Compound & Space group & Functional & Remark & m$_e$* [mₑ] \\
\hline
monoclinic Hf$_3$VO$_8$ & #8 & DFT (PBE) & doubtful & 4.28 \\